First-principles data

r2SCAN+U predicts that Li4Ni3Ti3Sb2O16 (C2) has a bulk modulus of 119 GPa.

DFT-r2SCAN gives Cu3PTe2S2 (Pmn2_1) a bulk modulus of 66 GPa.

DFT-r2SCAN predicts that YZr5N4 (C2/m) has a bulk modulus of 178 GPa.

r2SCAN+U predicts that SrLaMnNbO6 (Pc) has a bulk modulus of 147 GPa.

r2SCAN+rVV10 predicts that Na6Ag7 (R-3m) has a bulk modulus of 39 GPa.

DFT-r2SCAN predicts that YPd4 (P4/m) has a bulk modulus of 144 GPa.

DFT-r2SCAN predicts that TiVGaN (P-3m1) has a bulk modulus of 182 GPa.

r2SCAN+U predicts that Mg6ZnMnO8 (P4/mmm) has a bulk modulus of 167 GPa.

DFT-r2SCAN gives NbTcBe4 (P63mc) a bulk modulus of 196 GPa.

r2SCAN+rVV10 predicts that LiNO3 (R-3c) has a bulk modulus of 51 GPa. Measurements on it find a bulk modulus of 40 GPa.

r2SCAN+rVV10 predicts that Ga4Se3S2 (C2/m) has a bulk modulus of 59 GPa.

DFT-r2SCAN gives Sc2TiRe3 (R-3m) a bulk modulus of 192 GPa.

r2SCAN+U predicts that alpha-Mg2V2O7 (P2_1/c) has a bulk modulus of 102 GPa.

DFT-r2SCAN gives Dy2O2(CO3) (Cmcm) a bulk modulus of 146 GPa.

r2SCAN+rVV10 gives ZnInAsTe (I212121) a bulk modulus of 55 GPa.

r2SCAN+U predicts that Ni2SiO4 (Pnma) has a bulk modulus of 162 GPa. As measured, it has a bulk modulus of 165 GPa (olivine, single crystal, 298 K, adiabatic).

r2SCAN+U gives Li4Co3Sn3Sb2O16 (Cm) a bulk modulus of 129 GPa.

DFT (LDA) gives D023-ZrGa3 a bulk modulus of 117 GPa.

DFT-r2SCAN predicts that Cs2Ti4O9 (C2/m) has a bulk modulus of 65 GPa.

DFT-r2SCAN gives Tm3Cu4Si4 (Immm) a bulk modulus of 121 GPa.

r2SCAN+rVV10 predicts that Ag3SnTe3 (R-3) has a bulk modulus of 14 GPa.

DFT-r2SCAN gives Sc2CO (R-3m) a bulk modulus of 173 GPa.

DFT-r2SCAN predicts that Y3Sn (P4_2/n) has a bulk modulus of 56 GPa.

DFT-r2SCAN gives NiTiF6 (R-3) a bulk modulus of 24 GPa.